DFT results

| crystal | symmetry | system | theory | remark | result |
|---|---|---|---|---|---|
| AsSBr | No. 11 | two-dimensional crystal, 2 layers | HISS | - | valence band maximum below the vacuum level 6.99 eV |
| Ti4C2PSe | No. 187 | - | r2SCAN+D3(BJ)-ATM | - | electronic density of states near the Fermi level (within about 0.4 eV) 0.404 states/eV per atom |
| ordered YAgSe0.25S0.75Te | No. 6 | - | MACE-MPA-0 (machine-learned potential) | - | K_0 54 GPa |
| YHfCo4 | F-43m | Ca substituting for Y, 1 in 4 | r2SCAN | - | lattice constant a 7.010 Å; avg. dopant–NN distance (16 neighbors) 2.934 Å; relative variation of the volume per atom -0.255 % |
| MnAgAl2 (110) surface | No. 123 | 9.8 Å film | MS-B86bl | doubtful | electronic density of states near the Fermi level (within about 0.2 eV) 0.466 states/eV per atom; spin polarization ratio near the Fermi energy -13.31 % |
| ordered AlAs0.75Sb0.25 | No. 24 | - | HSE06 | - | calculated width of the largest electronic gap close to E_F 1.930 eV; calculated highest occupied to lowest unoccupied eigenvalue gap 1.930 eV |
| Nb4GaTe6Se2 | No. 44 | - | optB88-vdW | - | electronic density of states near the Fermi level (within about 0.4 eV) 0.481 states/eV per atom |
| HfZrNb2N4 | C2/m | - | r2SCAN | - | E_form -1.56 eV atom⁻¹ |
| Ti3Ir4In | No. 123 | - | r2SCAN | - | lattice constant a 4.147 Å; c-axis lattice parameter 7.122 Å |
| Nb8V2Mo | - | (100)-oriented slab, about 8 Å thick (on the ordered crystal's own axes), with W for the outermost V | optB88-vdW | - | calculated band gap 0.00 eV |
| Fe2MnGeN | I4/mcm | - | PBEsol+DMFT | - | max. long-lived d moment (PM state) 1.404 Bohr magnetons; instantaneous d-shell moment (maximum over sites) 2.386 Bohr magnetons; quasi-particle mass in units of the bare band mass 2.358 |
| W3RhB3 | No. 63 | neutral missing W atom (VW) (15-fold site), 42-atom cell | r2SCAN | - | mean outward displacement of first-shell atoms from the defect site -0.042 Å; greatest distance moved by any host atom 0.081 Å |
| Ti3Co2Al3 | No. 189 | - | TM | - | electronic density of states near the Fermi level (within about 0.2 eV) 0.468 states/eV per atom |
| Ga4As3Bi | No. 5 | Ga-site Zn (ZnGa) (next to 2 As and 2 Bi), 1 in 24 | r2SCAN | doubtful | total magnetization of the cell 0.250 Bohr magnetons; largest local spin magnetic moment μ_spin 0.031 Bohr magnetons |
| hexagonal Ga2S3 | No. 169 | Ga-site Cd (CdGa) (site 2 of 2), 1 in 12 | HSE06 | - | lattice constant a 6.587 Å; c-axis lattice parameter 18.24 Å; avg. dopant–NN distance (4 neighbors) 2.537 Å; relative variation of the volume per atom 1.908 % |
| ordered Hf0.2Zr0.4Ti0.4N | No. 71 | - | SCAN+rVV10 | - | electronic density of states near the Fermi level (within about 0.2 eV) 0.397 states/eV per atom |
| ordered ZnS0.5Te0.5 | No. 8 | neutral H in an interstitial position (H(i)), 36-atom cell, from the pure elements | BEEF-vdW | doubtful: it includes the strain energy of another functional's geometry | formation energy 1.87 eV |
| kesterite Cu2ZnGeS4 | - | Ge-site Ta (TaGe), 1 in 4 | PBEsol | doubtful: the moment doesn't fit the electron count, so bands are partly filled on this k-mesh | total magnetization of the cell 0.703 Bohr magnetons; largest local spin magnetic moment μ_spin 0.390 Bohr magnetons |
| GeS | No. 38 | Ge-site Sb (SbGe) (4-fold site), 1 in 12 | r2SCAN+rVV10 | - | substitution energy 0.46 eV |
| K4H4SeS3 | No. 1 | - | r2SCAN | - | E_form -0.84 eV atom⁻¹ |
| Ba3MgTaNbO9 | No. 156 | neutral Ba self-interstitial (Ba(i)), 30-atom cell | DD-PBE0 | - | calculated width of the largest electronic gap close to E_F 2.261 eV; calculated highest occupied to lowest unoccupied eigenvalue gap 1.329 eV |
| Sr2Mg2GaSn | Pmc21 | - | PET-OMat-S (machine-learned potential) | - | shear sound speed (polycrystalline) 2.239 km s⁻¹; elastic Debye temperature θ_D 240.7 K |
| Mo3S3SeTe2 | Cm | sheet, 2 layers | r2SCAN+rVV10 | doubtful | valence band maximum below the vacuum level 4.20 eV |
| Hf2Ta2C3 | No. 160 | - | BEEF-vdW | doubtful: it includes the strain energy of another functional's geometry | E_form -0.72 eV atom⁻¹ |
| ordered K0.25Li0.75TaO3 | No. 204 | O-site S (SO), 1 in 24 | B3PW91 | - | calculated width of the largest electronic gap close to E_F 3.173 eV; calculated highest occupied to lowest unoccupied eigenvalue gap 3.173 eV |
| Mn2CuAs2O8 (001) surface | No. 2 | 6.2 Å film | HSE12 | - | valence band maximum below the vacuum level 8.00 eV |
| AlGeO3 (10-10) surface | No. 162 | 4.2 Å film | MS-PBEl | - | electron affinity χ 3.21 eV |
| Ru2NiCuAl4 | No. 47 | - | HSE06 | - | electronic density of states near the Fermi level (within about 0.4 eV) 0.187 states/eV per atom |
| ordered Cd0.25Zn0.75Se0.5Te0.5 (11-20) surface | No. 156 | 8.4 Å film | r2SCAN | - | surface energy γ 0.19 J/m2 |
| Cs2CaH4 | No. 139 | neutral Ca self-interstitial (Ca(i)), 35-atom cell | r2SCAN | doubtful: the moment doesn't fit the electron count, so bands are partly filled on this k-mesh | calculated width of the largest electronic gap close to E_F 3.210 eV; calculated highest occupied to lowest unoccupied eigenvalue gap 0.000 eV |
| FeCo3Ni3 (11-20) surface | No. 160 | 6.1 Å film | r2SCAN | - | surface energy γ 2.41 J/m2 |
| YAl | No. 221 | neutral antisite Al on the Y sublattice (AlY), 32-atom cell | r2SCAN | - | mean outward displacement of first-shell atoms from the defect site -0.162 Å; greatest distance moved by any host atom 0.162 Å |